compound & symmetry & system & method & IP [eV] \\
\hline
BaBiBrCa (10$\bar{1}$1) & R$\bar{3}$m, No. 166 & 9.0 Å thick film & DFT (r2SCAN) & 3.78 \\
Hf$_{2}$S$_{5}$SeTi & - & ultrathin sheet & hybrid DFT (HSE06) & 6.59 \\